Calculations on a Ca atom occupying a Ga lattice site adjacent to a H interstitial in wurtzite GaN [P6₃mc, No. 186] (charge +1, spin 1/2, about C1 symmetry, nucleus: Ga with 4 N at 1.93 to 1.96 Å, 1.96 Å from the atom with the most spin) with DD-PBE0 on HSE06 geometries yield a nuclear quadrupole coupling constant (NQCC) of gallium-69 of 20.7 MHz and a site spin magnetisation (Voronoi-cell integration) of -0.007 electrons.
Calculations on antipolar orthorhombic (Pbca) HfO2 with Ba on 6.25% of the cation sites and Nb on 12.5% of the cation sites (stress-free, one quasi-random Hf26Nb4Ba2O64 cell) with DFT (r2SCAN) (remark: not checked against measurements) yield a total energy relative to the ferroelectric orthorhombic phase (Pca21) of -16.9 meV per formula unit.
With r2SCAN+rVV10, we obtain for the etch step *AlCl + HCl(g) → *AlCl-Cl + H (on 1 O) (HCl splitting its H-Cl bond) on chlorinated α-Al₂O₃(0001) (terminal Cl: 5.1 nm⁻², bridging OH: 5.1 nm⁻²) (in-plane cell area of 1.37 nm²) an E_HOMO (slab, before reaction, vs. vacuum) of -8.77 eV, a vacuum-referenced lowest unoccupied eigenvalue of the slab prior to the step of -2.81 eV and a Δμz per cell (TS − initial surface, z pointing out of the surface) of -0.02 e Å.
Calculations on a surface Hf atom (bonded to 6 O, and to F of the adsorbate; 1.1 Å below the adsorbate-free surface's top heavy atom) beside intact adsorbed HF on hydroxylated monoclinic HfO2(001), with 7.6 bridging OH per nm² (coverage 0.95 per nm²) with r2SCAN ΔSCF on r2SCAN+rVV10 geometries (remark: its lab check passed, but had no case like this; its calibration, in a metal, may not carry over; at best metastable, as a reacted form is lower; less sure for a transition metal in a compound) yield a Hf 4f7/2 core ionization energy (relative to the vacuum level of the surface with no adsorbate, calibrated using one experimental peak) of 21.61 eV.
With DFT (PBEsol), we obtain for polar orthorhombic (Pca21) ZrO2 (clamped to the polar phase's (101) plane at +2% biaxial strain, in its own lowest orientation) (remark: not checked against measurements) an energy referenced to the polar Pca21 film of 0.0 meV per formula unit.
Calculations on an O atom (bonded to C, and to Ru of the surface; one of 3 alike) of intact adsorbed Cr(CO)6 on Ru(0001) (clean surface) (0.99 nm⁻² coverage) with r2SCAN on r2SCAN+rVV10 geometries (remark: at best metastable, as a reacted form is lower) yield an atoms-in-molecules (AIM) charge on O in the ground state of -1.11 e, a Bader charge of O with the core hole (hole charge included) of -0.75 e and a change in adsorbate Bader electron population from the ground state to the core-hole state (overestimates electron transfer) of 0.85.
With DLPNO-CCSD(T)/CBS//B3LYP-D4 plus ωB97M-V/SMD solvation, we obtain for the aqueous Ge-H bond oxidation of GeH₃-H by H₂O₂ (with HCl) (microsolvated by 3 additional waters, 1 M etchant with its components preassociated, oxidation in a single step) (remark: this method missed its lab check; the change with temperature is unreliable; B3LYP-D4 and ωB97M-V disagree, so the saddle may be misplaced; ωB97M-V's barriers for Ge and SiGe are far above those from measured etch rates) a decadic logarithm of the Eyring–Polanyi rate per bond in s⁻¹ at 80 °C with the pre-formed etchant complex at 1 mol dm⁻³ of -6.0.
Calculations on one HCl molecule in SiO₂ (amorphous, ordinary density, from bond switching) (energetically preferred site in one glass model, centered 3.26 Å from the nearest atom of the unperturbed network, closest approach H–O at 2.01 Å) with rev-vdW-DF2 on r2SCAN+rVV10 geometries (remark: not checked against measurements; the glass is a bond-switching model) yield a ΔE_sol (free gas → dissolved state, negative if exothermic) of -0.44 eV.
With DD-r2SCAN, we obtain for a S atom occupying a N lattice site adjacent to a N vacancy in wurtzite AlN (lowest formation energy configuration for each q) (remark: not checked against measurements) a relaxation volume in charge state 0 of 13.2 Å^3, a rate of change of formation energy with (001) in-plane biaxial tensile strain at charge 0 of -240 meV/%, a rate of change of the formation energy with uniaxial-stress tensile strain along [100], q = 0, lowest value over orientations of -139 meV/% and a strain sensitivity of the defect formation energy under [100] uniaxial tensile stress, signed maximum over orientations (q = 0) of -38 meV/%.
With ωB97X-D3(BJ), we obtain for the pre-reaction complex of the gas-phase protolysis RhF₆ + CH₃CH₂OH → Rh(CH₃CH₂O)F₅ + HF (quartet spin state) a d(Rh–F) for the bond broken by the reaction of 2.02 Å, a Mayer bond order of the reaction's scissile Rh–F bond of 0.41, a d(H–O) for the bond broken by the reaction of 1.23 Å, a Mayer bond order of the reaction's scissile H–O bond of 0.48, a rhodium–oxygen distance for the bond that the reaction forms of 3.71 Å and a Mayer bond order (MBO) of the Rh–O bond created during the reaction of 0.00.
Calculations on an O atom (bonded to 2 Ga and 1 Zn; 3.24 Å from the defect) at an O vacancy (charge +2; the missing O was bonded to 2 Ga and 1 Zn; nearest metals Ga at 1.8 Å, Zn at 2.4 Å, Ga at 2.5 Å, Ga at 3.2 Å and Ga at 3.5 Å) in amorphous gallium zinc oxide with an atomic Ga:Zn ratio of 5:1 with LAK on r2SCAN geometries (remark: such values missed their lab check; a learned potential made the glass) yield a ¹⁷O quadrupolar coupling constant C_Q of 4.30 MHz.
Calculations on Bi solute in hexagonal Mo1 P1 [P6̄m2, No. 187] (chemical potentials bounded by the elemental phases or spontaneous vacancy formation, competing compounds not considered) with RPBE on r2SCAN geometries (remark: the same calculation in r2SCAN missed its lab check; this route is in doubt) yield an equilibrium activation energy for diffusion by the Mo vacancy mechanism, relative to its most stable site (Mo-rich limit) of 7.87 eV and an equilibrium activation energy Q for diffusion via Mo vacancies in the P-rich limit, measured from its lowest-energy site of 4.15 eV.